Computed values

gas-phase DEA reaction PbO<sub>2</sub> + e⁻ → PbO⁻ + O | CCSD(T)//ωB97X-D3(BJ) (remark: not checked against measurements; some of this molecule's thresholds have a large triples correction) | thermochemical reaction threshold ΔE(0 K) 0.94 eV
gaseous SnMe2(NH2)2, name: diamidodimethyltin | binary-encounter-Bethe (BEB) theory on Hartree-Fock orbitals with an ωB97M-V threshold (remark: not checked against measurements) | Maxwellian electron-impact ionization rate coefficient at T<sub>e</sub> = 2 eV 4.1e-16 m³/s | Maxwellian electron-impact ionization rate coefficient at T<sub>e</sub> = 3 eV 3.1e-15 m³/s | Maxwellian electron-impact ionization rate coefficient at T<sub>e</sub> = 5 eV 2e-14 m³/s | Maxwellian electron-impact ionization rate coefficient at T<sub>e</sub> = 10 eV 1e-13 m³/s
amorphous-phase TiSi, melt-quenched | PBEsol (remark: a learned potential made the glass) | typical distance from each Si atom to its closest Si neighbor 2.43 angstrom | typical interatomic distance from silicon to the closest titanium 2.51 angstrom | typical distance from each Ti atom to its closest Ti neighbor 2.84 angstrom
CH<sub>2</sub>OH* dissociation into CH<sub>2</sub>* and OH* on the Al/Ir-terminated IrAl(110) surface | r²SCAN+rVV10//rev-vdW-DF2 (remark: the same calculation in rev-vdW-DF2 missed its lab check) | forward barrier E<sub>a</sub>,fwd, referenced to the adsorbed reactant 0.45 eV
3-atom Rh cluster on a θ-TaN(0001) slab whose next N plane is replaced entirely by NH, lowest form found, unreacted with the surface | PBEsol (remark: the same calculation in r2SCAN+rVV10 missed its lab check; rests on an intact structure that is metastable against reacting with the surface; an idealized termination) | energy gain per atom on clustering of isolated adatoms (positive if clustering is favorable) 0.80 eV | detachment energy of one atom to an isolated adatom 1.78 eV | formation energy per atom with respect to bulk metal 3.21 eV | binding energy per atom relative to free atoms (positive = bound) 3.47 eV
Pt_N defect in a freestanding h-BN monolayer | HSE06 (remark: the conduction band edge is a weakly bound state; such values missed their lab check) | (+/0) charge transition level below the CBM 3.60 eV | (0/−) charge transition level below the CBM 0.64 eV
amorphous HfO<sub>2</sub> surface with an OH density of 6.7 nm⁻², reaction [C4H9S]* + Hf(NEtMe)4 → NEtMe* + [C4H9S]Hf(NEtMe)3 (Hf(NEtMe)4 = tetrakis(ethylmethylamido)hafnium) at a full inhibitor layer of butanethiol (bound by BuSH + OH* → C4H9S* + H2O; 3.3 per nm²), less one molecule per cell,, 1.19 nm² cell, gas at 10 Pa | transition-state theory on r²SCAN+rVV10 (remark: not checked against measurements; an unconfirmed saddle; one patch of a glass that a learned potential made; the separated products may be too high; with estimated vibrations) | log10(net TOF / s⁻¹) at 150 °C, without competing reactions -13.9 | log10(net TOF / s⁻¹) at 250 °C, without competing reactions -10.9 | log10(net TOF / s⁻¹) at 350 °C, without competing reactions -9.3
a Si dangling bond (backed by three N) near the interface of Si3N4 on the polar faces of Al0.25Ga0.75N, 1.0 Å into the amorphous Si3N4 from interface 2, the N face, (000-1), of Al0.25Ga0.75N against Si3N4, total charge 0, reaction: Si• + H2 → Si-H + H | r²SCAN + transition-state theory with a kT/h prefactor (remark: one path at one site in one model; not checked against measurements) | log10 of the forward rate constant (s⁻¹) from the ZPE-corrected barrier at 125 °C 7.6 | log10 of the forward rate constant (s⁻¹) from the ZPE-corrected barrier at 400 °C 10.0
Al<sub>0.75</sub>Sc<sub>0.25</sub>N (wurtzite), Ga content 8.33% of cation sites, (0001) film at -3% biaxial strain, one quasi-random Al32Sc12Ga4N48 cell, single domain | r²SCAN (remark: the same calculation in r2SCAN+rVV10 missed its lab check) | clamped-film piezoelectric coefficient d<sub>33</sub>,f along the film normal 3.66 pm/V
SiH<sub>4</sub>* on Si-terminated C54-TiSi<sub>2</sub>(111) with 3.7 preadsorbed N(CH<sub>3</sub>)<sub>2</sub>* per nm², 1.36 nm² cell | rev-vdW-DF2 (remark: a rough estimate, and no saddle) | penetration barrier through the adlayer, relative to the gas-phase molecule 0.16 eV
acid dissociation [RuF(OH)(H<sub>2</sub>O)<sub>4</sub>]²⁺ ⇌ [RuF(OH)<sub>2</sub>(H<sub>2</sub>O)<sub>3</sub>]⁺ + H⁺ in water | ωB97M-V/SMD//B3LYP-D4 with no outer waters and a literature proton hydration energy (remark: this method missed its lab check; the method's mean absolute error on like measurements is 4.1 log units) | −log₁₀ K<sub>a</sub> (T = 25 °C) -9.4 | standard reaction Gibbs energy at 25 °C -53.7 kJ mol⁻¹
aluminum nitride, pair made of Si replacing Al and a missing Al atom (Si<sub>Al</sub>–v<sub>Al</sub>), charge -2 | r²SCAN (remark: such values missed their lab check) | N 1s binding energy shift relative to defect-free bulk in the initial-state approximation (single atom 1.1 Å from the defect centre) -1.61 eV | initial-state N 1s core-level shift (CLS) in binding energy vs. pristine bulk, mean over 2 atoms 2.4 Å from the defect centre -0.08 eV | N 1s binding energy shift relative to defect-free bulk in the initial-state approximation (single atom 2.6 Å from the defect centre) -2.56 eV | N 1s binding energy shift relative to defect-free bulk in the initial-state approximation (single atom 2.8 Å from the defect centre) -2.17 eV | N 1s binding energy shift relative to defect-free bulk in the initial-state approximation (single atom 3.2 Å from the defect centre) -0.14 eV | N 1s binding energy shift relative to defect-free bulk in the initial-state approximation (single atom 3.5 Å from the defect centre) -2.56 eV
cyclo[C(C(CH<sub>2</sub>)<sub>2</sub>)CH(O)CHC(CH<sub>2</sub>)CHCH]_ad + O_ad → cyclo[C(C(CH<sub>2</sub>)<sub>2</sub>)CH(O)CHC(CH)CHCH]_ad + OH_ad on the (0001) surface of Ru | r²SCAN+rVV10//rev-vdW-DF2 (remark: the same calculation in rev-vdW-DF2 missed its lab check) | E<sub>a</sub> relative to separately adsorbed reactants 2.17 eV
second intermediate in the aqueous cleavage of the Si-Si bond of SiH2(OH)-SiH2OH (a cluster model of silicon) by HF, 3 further explicit waters, etchant at 1 mol/L, associative path; at this point: with the bond broken and a new group on the center | ωB97M-V/SMD//B3LYP-D4 | charge of the central Si in Knizia's intrinsic atomic orbital scheme 1.44 e | IAO charge q(Si) of the leaving atom 0.23 e | Wiberg bond index of the newly formed Si–F bond 0.60
Cu(111) (clean surface), reaction Hf(NMe2)4 → C8H23HfN4* + H* (by C-H scission; Hf(NMe2)4 = tetrakis(dimethylamido)hafnium) at a full inhibitor layer of CF3COOH (bound by CF3COOH → C2O2F3* + ½ H2; 6.1 per nm²), less one molecule per cell,, 1.48 nm² cell, gas at 10 Pa | transition-state theory on optB88-vdW//r²SCAN+rVV10 (remark: not checked against measurements; with estimated vibrations) | activation energy for reaction out of the adsorbed state from the Arrhenius equation at 250 °C 0.53 eV | log10 of the first-order rate constant for reaction of the adsorbed species, in s⁻¹, at 250 °C 8.0 | log k<sub>b</sub> (base 10, backward reaction, s⁻¹) at 250 °C 3.8 | log10 of the reactive uptake coefficient at 250 °C -2.2
an isolated pair of neutral V and La atoms, lowest electronic state found, head-on collision, by centre-of-mass energy | scalar-relativistic MP2 (remark: not checked against measurements) | r<sub>min</sub> at 100 eV 1.087 angstrom | r<sub>min</sub> at 300 eV 0.855 angstrom | r<sub>min</sub> at 1000 eV 0.613 angstrom | r<sub>min</sub> at 3000 eV 0.4386 angstrom